Calculated properties

crystal & space group & system & theory & DOS within ~0.4 eV of EF [states/eV per atom] \\
\hline
ZrAuGe2 & C2/m & Au_i[0], supercell of 32 atoms & optB88-vdW & 0.397 \\